Simulation summary

Q: What does AM05 give for SrCaLi [P4/nmm, #129]?
A: The formation energy from the elements is 0.04 eV/atom.